When tetragonal AgAl (P4_2/mmc) is calculated with r2SCAN, the calculated bandgap energy is 0.00 eV. When tetragonal PbGeAs2 (I-42d) is calculated with r2SCAN (remark: doubtful: so small a gap may close between the k-points), the calculated bandgap energy is 0.05 eV.